DFT results

Task: estimate the one-shot HSE06 on r2SCAN+rVV10 orbitals and geometries result for an unsupported 2-cation-layer HfO2 (100) slab cleaved from the cubic Fm-3m phase (bare, held to its symmetry) (remark: not checked against measurements; keeps its phase only while its symmetry is held).
Answer: surface energy (mean of both faces) 2.95 J/m² and energy relative to the bulk monoclinic (P21/c) phase 2576.3 meV per cation

Q: What does r2SCAN give for an O atom (of a hydroxyl; neighbours Ga at 1.86 Å (which has 4 O), Zn at 1.99 Å (4 O); H at 0.984 Å; 0.98 Å from the defect) at interstitial H (charge -1; as a hydroxyl; nearest metals Ga at 2.4 Å, Zn at 2.5 Å, Zn at 2.5 Å, Ga at 2.8 Å and In at 3.0 Å) in non-crystalline In–Ga–Zn oxide with [In]:[Ga]:[Zn] = 1:4:1 (remark: not checked against measurements; a learned potential made the glass; it may ionize in a larger cell; metals trap two of the electrons, and in HSE06 such forms are almost never as stable as charge +1; without the cell's charged background, about 0.2 eV higher per unit of positive charge; with the core hole its sign may differ)?
A: The initial-state O 1s binding-energy shift (relative to its element's mean in the defect-free film) is 0.70 eV and the initial-state O 1s binding-energy shift (relative to the same atom without the defect) is 0.91 eV.

Task: estimate the B2GP-PLYP-D3(BJ)//ωB97X-D3(BJ) result for dissociative ionization of gaseous GaH(AsH3) by electron impact to give GaH + AsH3⁺ + 2 e⁻ (remark: not checked against measurements).
Answer: thermochemical threshold energy at 0 K 9.87 eV

Task: estimate the r2SCAN+rVV10//rev-vdW-DF2 result for the reaction MoO2Br2* → MoO2Br* + Br* on Si-terminated tetragonal MoSi2(112) precovered with 12.1 O per nm² (1.24 nm² cell) (remark: the same calculation in rev-vdW-DF2 missed its lab check on clean surfaces' barriers; the surface itself rearranges; the layer has a lower arrangement that the search missed; the layer rearranges into a higher form than its reference, and a lower one may exist; may include a further rebuilding of the surface).
Answer: reverse activation barrier from the separately adsorbed products 1.46 eV

Q: What does r2SCAN+rVV10 give for La-doped wurtzite ZnO with La on 12.5% of cation sites and charge-compensating vacancies on 6.25% of cation sites (stress-free, one quasi-random Zn39La6O48 cell)?
A: The volume per cation site is 24.60 Å³, the c/a ratio is 1.601 and the mean internal parameter u is 0.3790.

Q: What does RPBE on r2SCAN geometries give for a Cu substitutional on N in Ta4N3 [I4/mmm, no. 139] (an ordered alloy, the lowest of the inequivalent sites) (remark: not checked against measurements)?
A: The solution energy (against bulk Cu and N2) is 4.96 eV.

Task: estimate the scalar-relativistic Hartree-Fock result for the Cl–Ga pair (neutral atoms, isolated) (lowest electronic state found, classical scattering by the repulsive part of the potential, by centre-of-mass energy) (remark: not checked against measurements).
Answer: momentum-transfer cross section (at 100 eV) 3.41 Å², momentum-transfer cross section (at 300 eV) 1.95 Å², momentum-transfer cross section (at 1000 eV) 1.01 Å² and momentum-transfer cross section (at 3000 eV) 0.483 Å²

Q: What does ωB97M-V//ωB97X-D3(BJ) give for the gas-phase ion-pair formation e⁻ + Cu(hfac)(vtms) → Cu(hfac)⁻ + SiMe3(vinyl)⁺ + e⁻ (hfac: hexafluoroacetylacetonato, vtms: vinyltrimethylsilane) (remark: not checked against measurements)?
A: The thermochemical threshold energy at 0 K is 9.34 eV.

Q: What does HSE06 (partly with r2SCAN force constants) + T-matrix and Boltzmann transport give for Mo at a substitutional site in diamond-cubic Ge (neutral, 2 unpaired electrons, 1e20 defects/cm³) (remark: the same calculation in r2SCAN missed its lab check; leaves out scattering by the defect's spin or reorientation; from a small supercell, whose images affect the defect strongly)?
A: The lattice thermal conductivity at 200 K is 61.1 W/(m K), the lattice thermal conductivity at 400 K is 33.5 W/(m K) and the lattice thermal conductivity at 600 K is 23.2 W/(m K).

Task: estimate the HSE06 on r2SCAN geometries result for an In atom (bonded to 5 O; 3.19 Å from the defect) at interstitial H (charge -1; as a hydroxyl; nearest metals Zn at 2.5 Å, In at 2.5 Å, In at 2.7 Å, Zn at 2.7 Å and Zn at 2.8 Å) in amorphous InGaZnO4 cooled from the melt at 270 K/ps (remark: such values missed their lab check, which had only other elements; a learned potential made the glass; the structure isn't a minimum in HSE06; it may ionize in a larger cell; metals trap two of the electrons, and in HSE06 such forms are almost never as stable as charge +1; includes a lasting rearrangement of the glass).
Answer: quadrupole coupling C_Q of ¹¹⁵In 307 MHz

Task: estimate the rev-vdW-DF2 result for the CCHCHCHO adsorbate on W(110) (remark: this method missed its lab check).
Answer: formation energy (against CH4(g), H2O(g) and H2(g)) 2.24 eV

Task: estimate the HSE06 result for polar orthorhombic (Pca21) HfO2 with La on 6.25% of the cation sites and Mo on 3.12% of the cation sites (stress-free, one quasi-random Hf29La2MoO64 cell, single domain, axis 1 the long one and 3 along the polarization as counted from fluorite) (remark: not checked against measurements).
Answer: elastic constant C11 258 GPa, elastic constant C22 367 GPa, elastic constant C33 372 GPa, elastic constant C23 115 GPa, elastic constant C13 72 GPa and elastic constant C12 93 GPa